DFT results

| Compound | Symmetry | Theory | E_f [eV per atom] |
|---|---|---|---|
| Cs2S3Ti | Cmcm, orthorhombic | r²SCAN | -1.6 |